Computed values

r2SCAN+rVV10 gives a-SiAlOxNy (Si:Al = 60:40, O:N = 68:32) (remark: a learned potential made the glass; this method failed its lab check; its conductivities tend to be low) a vibrational thermal conductivity at 100 K in the Allen–Feldman model of 0.482 W/(m·K), a vibrational thermal conductivity at 150 K in the Allen–Feldman model of 0.739 W/(m·K), a vibrational thermal conductivity at 200 K in the Allen–Feldman model of 0.930 W/(m·K), a vibrational thermal conductivity at 250 K in the Allen–Feldman model of 1.07 W/(m·K), a vibrational thermal conductivity at 400 K in the Allen–Feldman model of 1.32 W/(m·K) and a vibrational thermal conductivity at 500 K in the Allen–Feldman model of 1.41 W/(m·K).
DFT-HSE06 predicts that a-Ge0.26As0.29Se0.166S0.284 (remark: a learned potential made the glass) has a calculated gap without tail states of 2.008 eV.
a learned potential gives amorphous Si58Y37Al5 oxynitride with 23% N a mass per unit volume of 3.689 g/cm3, an atomic number density ρ0 of 76.663 atoms/nm³ and a mean cation coordination number of 4.989.
r2SCAN+rVV10 predicts that a-SiAlOxNy (Si:Al = 79:21, O:N = 49:51) (remark: a learned potential made the glass; this method failed its lab check; its conductivities tend to be low) has a vibrational thermal conductivity at 100 K in the Allen–Feldman model of 0.472 W/(m·K), a vibrational thermal conductivity at 150 K in the Allen–Feldman model of 0.741 W/(m·K), a vibrational thermal conductivity at 200 K in the Allen–Feldman model of 0.945 W/(m·K), a vibrational thermal conductivity at 250 K in the Allen–Feldman model of 1.10 W/(m·K), a vibrational thermal conductivity at 400 K in the Allen–Feldman model of 1.37 W/(m·K) and a vibrational thermal conductivity at 500 K in the Allen–Feldman model of 1.46 W/(m·K).
r2SCAN+rVV10 predicts that a-Si–N–H (30.8 at.% Si, 43.4 at.% N and 25.8 at.% H, mass density 2.3 g cm⁻³) (remark: a learned potential made the glass; this method failed its lab check; its conductivities tend to be low) has a κAF(300 K) of 0.945 W/(m·K) and a thermal diffusivity D at T = 300 K of 0.496 mm²/s.
r2SCAN+rVV10 predicts that amorphous Sn50Si30Ge20 oxide (remark: a learned potential made the glass) has a constant-volume specific heat (harmonic approximation, 500 K) of 0.556 kJ/(kg K) and a constant-volume specific heat (harmonic approximation, 600 K) of 0.581 kJ/(kg K).
r2SCAN with HSE06's shift predicts that a-Ga0.39Sn0.34Zn0.27O1.535 (remark: a learned potential made the glass) has a refractive index n at λ = 633 nm of 2.005.
r2SCAN+rVV10 predicts that amorphous Si43N31H26 at 2.495 g/cm³ (remark: a learned potential made the glass) has a pressure of 3.0 GPa.
r2SCAN with HSE06's shift predicts that a-Ge0.2Si0.14Sb0.2Te0.46 (remark: a learned potential made the glass; this method failed a lab check: Tauc gap, between like materials) has a calculated Tauc gap of 0.608 eV.
r2SCAN+rVV10 predicts that amorphous As32Ge30Te38 (remark: a learned potential made the glass; its conductivities tend to be high) has a k_min(300 K) in the Cahill-Pohl model of 0.31 W/(m·K), a Cahill–Pohl κ_min in the high-temperature limit of 0.31 W/(m·K), a longitudinal speed of sound of 2.59 km/s and a transverse sound velocity of 1.42 km/s.
r2SCAN+rVV10 gives a-Ta0.52Ga0.26Zn0.22O1.91 (remark: a learned potential made the glass; this method failed its lab check; its conductivities tend to be low) a vibrational thermal conductivity at 100 K in the Allen–Feldman model of 0.387 W/(m·K), a vibrational thermal conductivity at 150 K in the Allen–Feldman model of 0.516 W/(m·K), a vibrational thermal conductivity at 200 K in the Allen–Feldman model of 0.608 W/(m·K), a vibrational thermal conductivity at 250 K in the Allen–Feldman model of 0.676 W/(m·K), a vibrational thermal conductivity at 400 K in the Allen–Feldman model of 0.791 W/(m·K) and a vibrational thermal conductivity at 500 K in the Allen–Feldman model of 0.829 W/(m·K).
r2SCAN+rVV10 gives a-Si–C–H (25 at.% Si, 52 at.% C and 23 at.% H, mass density 2.574 g cm⁻³) (remark: a learned potential made the glass) a pressure of 6.8 GPa.